First-principles data

Task: estimate the LAK with a full core hole on r²SCAN geometries result for an O atom (neighbours Ga at 1.98 Å (which has 5 O), In at 2.07 Å (4 O), In at 2.08 Å (5 O); 3.18 Å from the defect) at an O vacancy (charge +2; the missing O was bonded to 2 In, 1 Ga and 1 Zn; nearest metals In at 2.3 Å, Zn at 2.5 Å, In at 3.0 Å, Ga at 3.3 Å and Ga at 3.4 Å) in InGaZnO₄ quenched into the amorphous state at 270 K ps⁻¹ (smeared by 1 eV, energy axis anchored to the peak position measured for ZnO) (remark: such values missed their lab check; a learned potential made the glass; includes a lasting rearrangement of the glass).
Answer: onset of the O K-edge absorption (where the cross-section reaches 0.25 Mb) 531.21 eV, centroid of the O K-edge absorption (over 528 to 548 eV) 538.46 eV, peak energy of the O K-edge absorption (1st of 2 peaks) 532.6 eV and peak energy of the O K-edge absorption (2nd of 2 peaks) 539.7 eV

Q: What does LAK with a full core hole on r²SCAN geometries give for an O atom (neighbours Ga at 1.84 Å (which has 4 O), Ga at 1.91 Å (5 O), Ga at 2.03 Å (5 O)) in a-Ga-Zn-O (cation ratio Ga:Zn = 5:1) (sample 4, generated by quenching, no defect introduced, smeared by 1 eV, energy axis anchored to the peak position measured for ZnO) (remark: such values missed their lab check; a learned potential made the glass)?
A: The onset of the O K-edge absorption (where the cross-section reaches 0.25 Mb) is 532.50 eV, the centroid of the O K-edge absorption (over 528 to 548 eV) is 538.75 eV, the peak energy of the O K-edge absorption (1st of 2 peaks) is 534.8 eV and the peak energy of the O K-edge absorption (2nd of 2 peaks) is 541.4 eV.

Q: What does r²SCAN with a full core hole give for an O atom (neighbours Ga at 1.86 Å (which has 4 O), In at 2.18 Å (6 O), In at 2.18 Å (6 O)) in amorphous In-Ga-Zn-O (In:Ga:Zn = 4:2:3) (sample 5, generated by quenching, no defect introduced, smeared by 1 eV, energy axis anchored to the peak position measured for ZnO) (remark: such values missed their lab check; a learned potential made the glass)?
A: The onset of the O K-edge absorption (where the cross-section reaches 0.25 Mb) is 532.02 eV, the centroid of the O K-edge absorption (over 528 to 548 eV) is 538.20 eV, the peak energy of the O K-edge absorption (1st of 3 peaks) is 533.6 eV, the peak energy of the O K-edge absorption (2nd of 3 peaks) is 536.7 eV and the peak energy of the O K-edge absorption (3rd of 3 peaks) is 538.9 eV.

Task: estimate the LAK with a full core hole on r²SCAN geometries result for an O atom (neighbours Zn at 1.89 Å (which has 5 O), Ga at 1.92 Å (4 O), Zn at 1.97 Å (4 O), In at 2.45 Å (6 O); 3.93 Å from the defect) at an O vacancy (charge +2; the missing O was bonded to 2 In, 1 Ga and 1 Zn; nearest metals In at 2.2 Å, Ga at 2.3 Å, In at 2.3 Å, Zn at 2.9 Å and Zn at 3.4 Å) in amorphous In-Ga-Zn-O (In:Ga:Zn = 2:1:3) (smeared by 1 eV, energy axis anchored to the peak position measured for ZnO) (remark: such values missed their lab check; a learned potential made the glass; includes a lasting rearrangement of the glass).
Answer: onset of the O K-edge absorption (where the cross-section reaches 0.25 Mb) 531.61 eV, centroid of the O K-edge absorption (over 528 to 548 eV) 538.74 eV, peak energy of the O K-edge absorption (1st of 3 peaks) 533.0 eV, peak energy of the O K-edge absorption (2nd of 3 peaks) 536.8 eV and peak energy of the O K-edge absorption (3rd of 3 peaks) 544.0 eV